Simulation summary

| Compound | Symmetry | System | Theory | Remark | Surface energy [J/m²] |
|---|---|---|---|---|---|
| Ti2NbAl3 | P-3m1 | (10-10) surface, 15.6 Å film | PBE | doubtful: it includes the strain energy of another functional's geometry | 1.85 |